First-principles data

At the r2SCAN level, MnNi3 [I4/mmm] shows an energy of formation of -0.17 eV/atom. At the r2SCAN+rVV10 level, Na2AuSb2 [C2/m, monoclinic] shows an energy of formation of -0.40 eV/atom. According to r2SCAN+rVV10, C24H12B2N4S4 [P-1, triclinic] has an energy of formation of 0.12 eV/atom. At the r2SCAN level, Bi3ReO8 [I213, cubic] shows an energy of formation of -1.53 eV/atom. According to r2SCAN, La4Ag3Ga [P4/mmm, tetragonal] has an energy of formation of -0.36 eV/atom. At the r2SCAN+rVV10 level, In2CrTe4 [P-3m1, trigonal] shows an energy of formation of -0.40 eV/atom. According to r2SCAN+rVV10, PdBiSb [P21/m] has an energy of formation of -0.24 eV/atom. At the r2SCAN level, Ba3Ag2In9 [Immm] shows an energy of formation of -0.46 eV/atom. According to r2SCAN, Ca2Ag4Al5 [Immm, orthorhombic] has an energy of formation of -0.24 eV/atom. At the r2SCAN level, Y3Sc2Ge3 [P63/mcm, hexagonal] shows an energy of formation of -0.92 eV/atom. At the r2SCAN level, MgPtIn5 [P4/mmm, tetragonal] shows an energy of formation of -0.24 eV/atom. At the r2SCAN level, Ca5Pt3 [I4/mcm] shows an energy of formation of -0.84 eV/atom. At the r2SCAN+U level, Ba2ZrMoO6 [I4/mmm] shows an energy of formation of -3.16 eV/atom. According to r2SCAN, La2RuCu2 [C2/m, monoclinic] has an energy of formation of -0.15 eV/atom. According to r2SCAN, Ti5Rh [Cmmm, orthorhombic] has an energy of formation of -0.27 eV/atom. According to r2SCAN, Ni8Rh6Pt [P-1, triclinic] has an energy of formation of 0.00 eV/atom. According to r2SCAN, Sc2Fe2Ga [Immm] has an energy of formation of -0.19 eV/atom. At the r2SCAN+rVV10 level, AgTcCl5 [P-1, triclinic] shows an energy of formation of -0.90 eV/atom. According to r2SCAN, K2YbNb6Cl18 [R-3, rhombohedral] has an energy of formation of -1.81 eV/atom. At the r2SCAN level, Y6C2Se2S [C2/m] shows an energy of formation of -1.45 eV/atom. At the r2SCAN level, Li2Cu3(SeO3)2(SeO4)2 [C2/c, monoclinic] shows an energy of formation of -1.00 eV/atom. According to r2SCAN, Sc5In2Al [I4/mmm] has an energy of formation of -0.39 eV/atom. According to r2SCAN, ZrVCu2Ge4 [P4mm, tetragonal] has an energy of formation of -0.29 eV/atom. According to r2SCAN+U, Mg6ZnCrO8 [P4/mmm, tetragonal] has an energy of formation of -2.67 eV/atom.